Formula, System, Theory, Remark, Result
near-interface Si vacancy in SiO2/Si0.75Ge0.25(110) with the Si0.75Ge0.25 strained to match Si, "0.8 Å into the Si0.75Ge0.25 from interface 2, at a site bonded to 1 O + 3 Si, Fermi level at the VBM of Si0.75Ge0.25, against Si", HISS, one site in one model; includes a wider rearrangement of the stack; not checked against measurements, formation energy of the defect with charge q = -1 3.76 eV
adsorbed nitrogen atom on an iridium (111) surface already carrying 1.9 cyclopentadienyl ligands per square nanometer, 1.61 nm² cell, r2SCAN+rVV10//rev-vdW-DF2, the same calculation in rev-vdW-DF2 missed its lab check on clean surfaces; the layer has a lower arrangement that the search missed, ΔEf [NH3(g)/H2(g) reference] 0.60 eV
BH2(ads) on Rh(211) with an initial acetylacetonate coverage of 1.7 per nm², "1.78 nm² cell, acac: acetylacetonate", r2SCAN+rVV10//rev-vdW-DF2, the same calculation in rev-vdW-DF2 missed its lab check on clean surfaces; an adsorbed state may be short-lived; the slab's lower magnetic state isn't used, ΔEf [BH3(g)/H2(g) reference] -2.78 eV
AlCp adsorbed on Al/Cu-terminated θ-CuAl2(101), -, rev-vdW-DF2, this method missed its lab check, formation energy (against AlCp(g)) -1.64 eV; formation energy w.r.t. Al(s) + CH4(g) + H2(g) 5.09 eV
atomic H adsorbed on Si-terminated CoSi2(111) precovered with 2.7 Me-amd per nm², "1.49 nm² cell, Me-amd: N,N'-dimethylacetamidinate", rev-vdW-DF2, this method missed its lab check on clean surfaces; the layer rearranges into a lower form than its reference, energy of formation from H2(g) -0.30 eV
atomic H on Al-terminated RuAl(100) with 13.0 H per nm² preadsorbed, 1.07 nm² cell, optB88-vdW//rev-vdW-DF2, the same calculation in rev-vdW-DF2 missed its lab check on clean surfaces, energy of formation from H2(g) -0.36 eV; adsorption energy penalty vs. the clean surface (positive = weaker binding) -0.12 eV
CH3CCH3 on the Al-terminated (100) surface of NiAl, -, rev-vdW-DF2, this method missed its lab check, ΔEf [CH4(g)/H2(g) reference] 1.55 eV
"CF3C(O)CHC(CF2)OH on the Al/Cu-terminated η2-CuAl(001) surface, with a the longest and b the shortest cell axis", -, rev-vdW-DF2, "this method missed its lab check; some starts fell apart, so it may be short-lived", "formation energy ΔEf with respect to gaseous H2O, CH4, HF and H2 7.35 eV"